crystal & space group & case & method & ionization energy [eV] \\
\hline
ScSbTe3 & Pnma & (102) surface, ending in Sb (out of SbTe3) over Te, 2 Te (out of SbTe3), Sc and Te, from the bulk band edges & HSE06 hybrid DFT & 4.63 \\